r2SCAN meta-GGA run on tetragonal Mg2PAt [I-42d] finished: density = 3.818 g/cm³, mean distance to the nearest neighbour = 2.612 Å, lattice constant a = 6.380 Å, lattice constant c = 12.38 Å, mean distance from the Mg site to its 2 nearest neighbours = 2.451 Å
r2SCAN meta-GGA run on orthorhombic HgPb3S2Se2 [Pmm2] finished: density = 8.122 g/cm³, mean distance to the nearest neighbour = 2.927 Å, lattice constant a = 4.229 Å, lattice constant b = 5.989 Å, lattice constant c = 8.429 Å, mean distance from the Hg site to its 6 nearest neighbours = 2.937 Å
r2SCAN meta-GGA run on orthorhombic Sc5SbAs4 [Immm] finished: density = 4.992 g/cm³, mean distance to the nearest neighbour = 2.739 Å, lattice constant a = 3.913 Å, lattice constant b = 5.577 Å, lattice constant c = 19.70 Å, mean distance from the As site to its 6 nearest neighbours = 2.762 Å
HSE06 hybrid DFT run on KAgC2 [P4/mmm] finished: density = 2.863 g/cm³, mean distance to the nearest neighbour = 1.908 Å, lattice constant a = 4.318 Å, lattice constant c = 5.318 Å, mean distance from the K site to its 8 nearest neighbours = 3.116 Å
r2SCAN meta-GGA run on cubic Ge5Sb3 [Pm-3m] finished: density = 6.585 g/cm³, mean distance to the nearest neighbour = 2.842 Å, lattice constant a = 5.685 Å, mean distance from Sb to its 3 nearest neighbours = 2.842 Å, mean distance from Ge to its 3 nearest neighbours = 2.842 Å
r2SCAN meta-GGA run on BeHg2Zn2Te5 [R3m] finished: density = 6.519 g/cm³, mean distance to the nearest neighbour = 2.630 Å, lattice constant a = 4.383 Å, lattice constant c = 54.16 Å, mean distance from the Be site to its 4 nearest neighbours = 2.574 Å
DFT (PBEsol) run on tetragonal Ti2CuIn [P4/mmm] finished: density = 7.097 g/cm³, mean distance to the nearest neighbour = 2.779 Å, lattice constant a = 3.930 Å, lattice constant c = 4.152 Å, mean distance from the Cu site to its 12 nearest neighbours = 2.832 Å
DFT (PBEsol) run on orthorhombic Hf2NbCN2 [Imm2] finished: density = 11.93 g/cm³, mean distance to the nearest neighbour = 2.222 Å, lattice constant a = 3.180 Å, lattice constant b = 4.491 Å, lattice constant c = 9.552 Å, mean distance from the Nb site to its 6 nearest neighbours = 2.255 Å
HSE06 hybrid DFT run on trigonal Cs2RbI3 [P-3m1] finished: density = 3.559 g/cm³, mean distance to the nearest neighbour = 3.826 Å, lattice constant a = 5.436 Å, lattice constant c = 13.35 Å, mean distance from the I site to its 6 nearest neighbours = 3.848 Å
HSE06 hybrid DFT run on AcLaTl2SeS3 [Pm] finished: density = 6.296 g/cm³, mean distance to the nearest neighbour = 3.019 Å, lattice constant a = 7.592 Å, lattice constant b = 4.387 Å, lattice constant c = 7.943 Å, β of the conventional cell = 108.7 °
r2SCAN meta-GGA run on trigonal ScLaPt2Al2 [P-3m1] finished: density = 8.570 g/cm³, mean distance to the nearest neighbour = 2.753 Å, lattice constant a = 4.451 Å, lattice constant c = 7.091 Å, mean distance from the Sc site to its 12 nearest neighbours = 2.914 Å
HSE06 hybrid DFT run on LiAgIn2Se3S [P1] finished: density = 4.825 g/cm³, mean distance to the nearest neighbour = 2.519 Å, lattice constant a = 5.988 Å, lattice constant b = 6.055 Å, lattice constant c = 7.193 Å, mean distance from S to its 4 nearest neighbours = 2.496 Å
r2SCAN+D3(BJ) run on tetragonal LaY3O4Br2I2 [I4mm] finished: density = 5.423 g/cm³, mean distance to the nearest neighbour = 2.588 Å, lattice constant a = 5.576 Å, lattice constant c = 17.40 Å, mean distance from Y to its 4 nearest neighbours = 2.236 Å, mean distance from La to its 4 nearest neighbours = 2.382 Å
r2SCAN meta-GGA run on tetragonal W4Cr [I4/m] finished: density = 17.33 g/cm³, mean distance to the nearest neighbour = 2.670 Å, lattice constant a = 6.958 Å, lattice constant c = 3.117 Å, mean distance from the W site to its 14 nearest neighbours = 2.877 Å
r2SCAN meta-GGA run on hexagonal CrGeN2 [P6_3/mmc] finished: density = 6.272 g/cm³, mean distance to the nearest neighbour = 1.935 Å, lattice constant a = 2.768 Å, lattice constant c = 12.18 Å, mean distance from the Cr site to its 6 nearest neighbours = 1.949 Å
r2SCAN meta-GGA run on tetragonal CaAu2As2 [I4/mmm] finished: density = 9.165 g/cm³, mean distance to the nearest neighbour = 2.753 Å, lattice constant a = 4.216 Å, lattice constant c = 11.90 Å, mean distance from the Au site to its 8 nearest neighbours = 2.844 Å